r2SCAN run on Ba3SeO6 [R-3] finished: elastic stiffness C11 = 138 GPa, elastic stiffness C12 = 88.7 GPa, elastic stiffness C13 = 89.1 GPa, elastic stiffness C33 = 146 GPa, elastic stiffness C44 = 43.6 GPa, elastic stiffness C14 = -21.9 GPa
r²SCAN+rVV10 run on C4H14Cl2N2O [C2/c] (remark: elastically unstable) finished: elastic stiffness C44 = -1.4 GPa, elastic stiffness C55 = 4.8 GPa, elastic stiffness C66 = 7.4 GPa, elastic stiffness C15 = 2.4 GPa, elastic stiffness C25 = 2.3 GPa, elastic stiffness C35 = -3.5 GPa
r2SCAN run on IrRu7O16 [Immm] finished: elastic stiffness C44 = 125 GPa, elastic stiffness C55 = 122 GPa, elastic stiffness C66 = 30.7 GPa
r2SCAN run on La2GeS5 [P2_1/c] finished: elastic stiffness C44 = 26.7 GPa, elastic stiffness C55 = 26.5 GPa, elastic stiffness C66 = 35.6 GPa, elastic stiffness C15 = -6.5 GPa, elastic stiffness C25 = 7.0 GPa, elastic stiffness C35 = -1.6 GPa
r²SCAN+U+rVV10 run on Ni(NO3)2·2H2O [P2_1/c] finished: elastic stiffness C46 = -2.4 GPa
r²SCAN+rVV10 run on C8H6Cl2CuN2 [C2/m] finished: elastic stiffness C46 = 3.2 GPa
r²SCAN+rVV10 run on MgMoTeO6 [P21212] finished: elastic stiffness C44 = 18.7 GPa, elastic stiffness C55 = 29.1 GPa, elastic stiffness C66 = 53.9 GPa
r2SCAN run on MoSi [P4/nmm] finished: elastic stiffness C11 = 361 GPa, elastic stiffness C12 = 147 GPa, elastic stiffness C13 = 169 GPa, elastic stiffness C33 = 425 GPa, elastic stiffness C44 = 203 GPa, elastic stiffness C66 = 199 GPa
r2SCAN run on DyNi4Si [Cmmm] finished: elastic stiffness C44 = 63.5 GPa, elastic stiffness C55 = 93.1 GPa, elastic stiffness C66 = 66.7 GPa
r2SCAN run on Al2Cu2La3 [Immm] finished: elastic stiffness C11 = 48.4 GPa, elastic stiffness C12 = 21.3 GPa, elastic stiffness C13 = 37.2 GPa, elastic stiffness C22 = 92.8 GPa, elastic stiffness C23 = 35.8 GPa, elastic stiffness C33 = 90.6 GPa
r²SCAN+rVV10 run on C10H20O2Si [P-1] finished: elastic stiffness C24 = 0.2 GPa, elastic stiffness C25 = 1.0 GPa, elastic stiffness C26 = 0.3 GPa, elastic stiffness C34 = 0.8 GPa, elastic stiffness C35 = -0.8 GPa, elastic stiffness C36 = -1.4 GPa
r2SCAN run on Ca2AsPO7 [Cm] finished: elastic stiffness C44 = 57.8 GPa, elastic stiffness C55 = 55.6 GPa, elastic stiffness C66 = 35.3 GPa, elastic stiffness C15 = -7.1 GPa, elastic stiffness C25 = 29.0 GPa, elastic stiffness C35 = 11.1 GPa
r2SCAN run on KNd(SO4)2 [P21/c] finished: elastic stiffness C46 = -3.5 GPa
r2SCAN run on MoZr5N6 [C2/m] finished: elastic stiffness C46 = 54.1 GPa
r2SCAN run on InAgCu [Ima2] finished: elastic stiffness C44 = 44.8 GPa, elastic stiffness C55 = 13.8 GPa, elastic stiffness C66 = 51.6 GPa
r2SCAN run on Zn2AgMgBa2 [Ibam] finished: elastic stiffness C44 = 7.5 GPa, elastic stiffness C55 = 20.4 GPa, elastic stiffness C66 = 15.3 GPa